Computed values

| compound | space group | case | theory | result |
|---|---|---|---|---|
| Hf$_2$TiSnO$_8$ | No. 3 | hydrogen in an interstitial position | r2SCAN, against HSE06's band edges | defect's donor level, below the conduction-band bottom 0.89 eV; defect's deepest level, from the nearer band edge 0.89 eV; formation energy of interstitial H⁺ at the valence-band top, from H2 gas -2.43 eV |
| wurtzite-derived beryllium silicon nitride | - | fluorine in an interstitial position | r2SCAN, against HSE06's band edges | defect's donor level, below the conduction-band bottom 4.62 eV; defect's acceptor level, above the valence-band top 2.40 eV; defect's deepest level, from the nearer band edge 2.40 eV |
| SrHgS$_2$ | No. 58 | sodium dopant on a strontium site | r2SCAN, against HSE06's band edges | defect's donor level, below the conduction-band bottom 2.78 eV; dopant acceptor level above the valence-band top 0.76 eV |
| Cu$_2$ZnSiTeS$_3$ | No. 8 | nickel dopant on a copper site | r2SCAN, against HSE06's band edges | defect's donor level, below the conduction-band bottom 1.41 eV; defect's deepest level, from the nearer band edge 0.43 eV; dopant acceptor level above the valence-band top 1.49 eV |
| Zr$_3$SiO$_8$ | No. 121 | hydrogen in an interstitial position | r2SCAN, against HSE06's band edges | defect's donor level, below the conduction-band bottom 1.50 eV; defect's deepest level, from the nearer band edge 1.50 eV; defect's acceptor level, above the valence-band top 4.15 eV; formation energy of interstitial H⁺ at the valence-band top, from H2 gas -1.67 eV |
| LaMoO$_5$ | No. 14 | nitrogen dopant on an oxygen site | r2SCAN, against HSE06's band edges | defect's donor level, below the conduction-band bottom 2.35 eV; defect's deepest level, from the nearer band edge 1.49 eV; defect's acceptor level, above the valence-band top 2.24 eV; defect's classical barrier to capture 0.08 eV; peak energy of the acceptor's emission 0.69 eV |
| BeTe (beryllium telluride) | No. 216 | hydrogen in an interstitial position | r2SCAN+rVV10, against HSE06's band edges | defect's donor level, below the conduction-band bottom 1.81 eV; defect's acceptor level, above the valence-band top 0.85 eV; defect's deepest level, from the nearer band edge 0.85 eV; formation energy of interstitial H⁺ at the valence-band top 1.56 eV |
| cotunnite-type stannous chloride | No. 62 | hydrogen in an interstitial position | r2SCAN+rVV10, against HSE06's band edges | defect's donor level, below the conduction-band bottom 1.95 eV; defect's acceptor level, above the valence-band top 1.96 eV; defect's deepest level, from the nearer band edge 1.95 eV |
| BeO (beryllium oxide) | No. 186 | sodium in an interstitial position | r2SCAN, against HSE06's band edges | defect's donor level, below the conduction-band bottom 1.67 eV; defect's acceptor level, above the valence-band top 7.88 eV; defect's deepest level, from the nearer band edge 1.67 eV |
| double perovskite Sr2AlTaO6 | Fm-3m | interstitial Cu | r2SCAN, against HSE06's band edges | defect's donor level, below the conduction-band bottom 0.48 eV; defect's acceptor level, above the valence-band top 4.72 eV; defect's deepest level, from the nearer band edge 2.25 eV |
| Y$_3$AlO$_6$ | No. 36 | hydrogen in an interstitial position | r2SCAN, against HSE06's band edges | defect's donor level, below the conduction-band bottom 2.63 eV; defect's acceptor level, above the valence-band top 3.45 eV; defect's deepest level, from the nearer band edge 2.63 eV; formation energy of interstitial H⁺ at the valence-band top, from H2 gas -1.63 eV |
| HgZnAsI | No. 51 | hydrogen in an interstitial position | r2SCAN+rVV10, against HSE06's band edges | defect's donor level, below the conduction-band bottom 1.37 eV; defect's acceptor level, above the valence-band top 0.87 eV; defect's deepest level, from the nearer band edge 0.87 eV; formation energy of interstitial H⁺ at the valence-band top 0.53 eV |